Computed values

formula	space group	system	method	result
Nb3CN2	Amm2	-	PBEsol	density of states N(E) averaged over approximately EF ± 0.4 eV 0.283 states/eV per atom
VSiGe	P3212, #153	-	r2SCAN	density of states N(E) averaged over approximately EF ± 0.4 eV 0.463 states/eV per atom; maximum zone-centre vibrational frequency of the computational cell 361.7 cm-1; excess enthalpy over a mechanical mixture of P6222 VGe2 and P6222 VSi2 36.18 meV per atom
CaAu5	F-43m, #216	-	HISS+SOC	density of states N(E) averaged over approximately EF ± 0.4 eV 0.291 states/eV per atom
RuW3O8	Immm, #71	-	LDA	density of states N(E) averaged over approximately EF ± 0.4 eV 0.404 states/eV per atom
CaMg2La	Immm, #71	-	r2SCAN	density of states N(E) averaged over approximately EF ± 0.4 eV 0.830 states/eV per atom
TiRu	Cmmm, #65	-	HSE06	density of states N(E) averaged over approximately EF ± 0.4 eV 0.593 states/eV per atom
Mo3Pt	P2/m, #10	-	r²SCAN+SOC	density of states N(E) averaged over approximately EF ± 0.4 eV 0.800 states/eV per atom
La3Y3Zn3Mg2Al	Imm2, #44	-	r2SCAN	density of states N(E) averaged over approximately EF ± 0.4 eV 0.866 states/eV per atom
Ta2Sn2S7Se	P3m1, #156	-	r²SCAN+rVV10	density of states N(E) averaged over approximately EF ± 0.4 eV 0.303 states/eV per atom
PbWS4	P1, #1	-	vdW-DF-C09	density of states N(E) averaged over approximately EF ± 0.4 eV 0.469 states/eV per atom
ZnTa3B8	P6/mmm, #191	lattice parameters set to MgTa3B8 values	r2SCAN	density of states N(E) averaged over approximately EF ± 0.4 eV 0.221 states/eV per atom
CaPd2Sn	C2/m, #12	-	BEEF-vdW	density of states N(E) averaged over approximately EF ± 0.4 eV 0.481 states/eV per atom
Ta2NbN3	Amm2, #38	-	PBEsol	density of states N(E) averaged over approximately EF ± 0.4 eV 0.111 states/eV per atom
ZrScRh10	C2/m, #12	-0.75% uniaxial strain parallel to [100]	HSE06	density of states N(E) averaged over approximately EF ± 0.4 eV 0.757 states/eV per atom; elastic strain energy 0.596 meV per atom; stress along the uniaxial loading direction (positive for tension) -1.678 GPa
Ca3LaFe4C4	I4mm, #107	(100) in-plane biaxial strain of -1.5%, no out-of-plane cell relaxation	optB88-vdW	density of states N(E) averaged over approximately EF ± 0.4 eV 0.790 states/eV per atom
Sc2CuGa3	Pmm2, #25	-	PBEsol	density of states N(E) averaged over approximately EF ± 0.4 eV 0.539 states/eV per atom